First-principles data

| compound | space group | case | theory | result |
|---|---|---|---|---|
| cubic perovskite SrFeO3 | Pm-3m | P_{O} center, 1-in-24 replacement | r2SCAN | mean dopant-site bond length (CN = 2) 1.581 Å; atomic volume change ΔΩ/Ω0 9.458 % |
| NbW8(100) slab | I4/mmm | t_film = 4.8 Å | HSE06 | electronic density of states near the Fermi level (within about 0.2 eV) 1.018 states/eV per atom |
| MgPb4Se5 | C2/m | (100) surface, 18.3 Å film | HSE06 | electron affinity χ 3.31 eV |
| Cd4HgZnSe6 | P3m1 | Cu substituting for Cd (site 3 of 4), 1 in 16 | r2SCAN | unit-cell parameter a 4.253 Å; c 21.08 Å; mean dopant-site bond length (CN = 4) 2.427 Å; atomic volume change ΔΩ/Ω0 -1.549 % |